Calculated properties

[GGA-PBEsol] trilithium arsenide (Fm-3m): formation enthalpy = -0.7 eV atom⁻¹ [lab value: Li3As (P63/mmc): formation enthalpy = -340 kJ/mol, or -0.881 eV/atom]
[HSE06] GeIrMgRu (F-43m): B0 = 216 GPa
[r²SCAN] IrSr2Zn (R3m): calculated density = 5.494 g/cm³, average nearest-neighbor distance = 2.850 Å, unit cell dimension a = 4.348 Å, cell parameter along the c axis = 23.97 Å, mean distance d_avg of the 3 nearest atoms from the Ir site = 2.510 Å
[HSE06] wurtzite CdSe (P63mc), at 1 GPa: calculated minimum vertical band gap = 1.609 eV [lab value: CdSe (P63mc) at ambient pressure: band gap = 1.7 eV (bulk)]